Calculated properties

At the PBEsol level, Si: silicon with 1 Pt and 3 H added, in charge state +1, structure b82d60 shows an energy relative to the starting structure of -0.35 eV.